Task: estimate the DFT (PBEsol) result for Pt2NiAgCo8 [P2/m] (lattice parameters set to Pt2NiAgCu8 values).
Answer: net magnetic moment μ 1.28 Bohr magnetons per atom

Q: What does DD-RSH-CAM give for C8H20Cl4Se2Sn [P21/c]?
A: The computed energy band gap is 5.46 eV.

Task: estimate the PET-OMat-S (machine-learned potential) result for Mo3MnSn2C2 [P3m1].
Answer: ΔHf -0.01 eV/atom

Task: estimate the TASK result for Hf2ZrTiO8 [C2/m].
Answer: reciprocal of the direction-averaged inverse hole effective mass 2.151 m0

Q: What does BEEF-vdW give for HfSe3 [Cmcm] (at 1 GPa)?
A: The cell volume per atom is 24.6 Å3/atom.

Q: What does r2SCAN meta-GGA give for orthorhombic tridymite (SiO2) [C2221]?
A: The computed energy band gap is 6.32 eV.
Measurements on SiO2 (amorphous, fused silica) find a band gap of 9.0 eV (298 K).

Q: What does HSE06 hybrid DFT give for UNi2Ge2 [I4/mmm] (+3% (100) biaxial strain, out-of-plane dimension fixed)?
A: The electronic density of states near the Fermi level (within about 0.4 eV) is 0.412 states/eV per atom and the largest on-site spin moment is 2.255 Bohr magnetons.

Q: What does r2SCAN meta-GGA give for Ti2Pt6B [Fm-3m] (remark: doubtful: two programs disagree under PBEsol)?
A: The electronic density of states near the Fermi level (within about 0.2 eV) is 1.058 states/eV per atom, the electron spin polarization in an energy window around EF is 82.69 % and the largest on-site spin moment is 0.984 Bohr magnetons.

Q: What does r2SCAN meta-GGA give for Mo2Ni3Au3 [Pmmn] (lattice parameters set to Mo2Pd3Au3 values)?
A: The electronic density of states near the Fermi level (within about 0.4 eV) is 0.889 states/eV per atom, the electron spin polarization in an energy window around EF is 12.16 % and the largest on-site spin moment is 2.023 Bohr magnetons.

Q: What does HSE06 hybrid DFT give for Sc2InGa2N5 [I4mm]?
A: The strong-absorption onset (α = 10 μm⁻¹) is 3.708 eV, the reflectance R at λ = 589 nm is 24.27 %, the real refractive index (589 nm) is 2.942, the imaginary refractive index (589 nm) is 0.028, the real refractive index (193 nm) is 3.003 and the imaginary refractive index (193 nm) is 1.903.

Q: What does DFT-LDA give for AsAt3 [R-3]?
A: The computed direct band gap is 1.427 eV.

Task: estimate the TASK result for KPrS2 [R-3m].
Answer: computed energy band gap 0.00 eV